First-principles data

crystal	case	method	remark	result
amorphous SiO2 with 4.1 F per nm²	etch step (*O)2SiF2 + HF(g) + H2O(g) → (*O)SiF3 + *OH + H2O(g) (HF breaking the Si-O back bond, with H2O as the proton's relay), at the Si that starts bonded to F at 1.56, F at 1.58, O at 1.60 and O at 1.61 Å, whose 1.61 Å bond breaks, 1.45 nm² cell	HSE06-D3(BJ)//r2SCAN+rVV10	r2SCAN+rVV10 missed its lab check on barriers; one patch of a glass that a learned potential made; one site of one small amorphous model; the surface is metastable, as it has a lower form	barrier height ΔE‡ above the adsorbed pre-reaction complex 0.40 eV; transition-state energy minus the sum of the isolated reactant energies -0.53 eV; Ea,rev (from adsorbed products) 0.36 eV; overall activation barrier including desorption (largest uphill energy difference from any state to a later one) 0.62 eV
Si(100)-2×1 with the dangling bond of every dimer atom saturated by one F	etch step (*Si)2(*SiF)Si• + FNO(g) → (*Si)2(*SiF)SiF + NO(g) (the dangling bond taking F from FNO), periodic slab with a lateral area of 1.18 nm²	r2SCAN+rVV10	this method missed its lab check on barriers; no saddle was found; semilocal DFT tends to lower or remove radicals' barriers	activation energy Ea referenced to the path's starting point 0.00 eV
NH2/NH-terminated β-Si3N4(0001) (6.0 NH2 nm⁻², 6.0 NH nm⁻²)	reaction N-H* + N-SiH2(NEt2)* → (N)2SiH2* + HNEt2 (later ligand exchange; following N-H* + SiH2(NEt2)2 → N-SiH2(NEt2)* + HNEt2; the grafted Si is bonded to one NH of the surface), 1.50 nm² slab cell	HSE06-D3(BJ)//r2SCAN+rVV10	r2SCAN+rVV10 missed its lab check on barriers	activation barrier 1.83 eV; Ea,rev (from adsorbed products) 1.61 eV
H-precovered Si0.5Ge0.5(001)-(2×1), reaction site excepted, under −2.0% epitaxial strain to match Si	reaction Cl* + H* → HCl(g) (recombinative desorption) at the two atoms of one dimer (Si-Cl and Si-H), 2.36 nm² slab cell	rev-vdW-DF2//r2SCAN+rVV10	r2SCAN+rVV10 missed its lab check on barriers; no saddle was found; one random arrangement of the alloy	activation barrier 2.71 eV